DFT results

| crystal | space group | theory | result |
|---|---|---|---|
| NiRh<sub>2</sub>F<sub>11</sub> | Iba2 | r²SCAN+U+rVV10 | magnetisation 0.31 T |
| LiPuNS | R-3m | r²SCAN | magnetisation 0.72 T |
| Ti5VNi4 | Pmma | r²SCAN | magnetisation 0.076 T; spin polarisation at Fermi level 9 % |
| Na3MnH6 | Fm-3m | r²SCAN | magnetisation 0.22 T |